DFT results

1. B1 magnesium monoxide, Li$_{Mg}$-Ga$_{Mg}$ pair, charge +1, spin 1/2, about Cs symmetry, nucleus: Mg with 6 O at 2.00 to 2.22 Å, 2.22 Å from the atom with the most spin: r²SCAN on HSE06 geometries (remark: HSE06, which gave the structure, may spread the hole too far; the isotropic part lacks core polarization) ²⁵Mg isotropic hyperfine coupling constant 3.75 MHz, axial component b of the ²⁵Mg hyperfine tensor (A$_∥$ = A$_{iso}$ + 2b) -0.42 MHz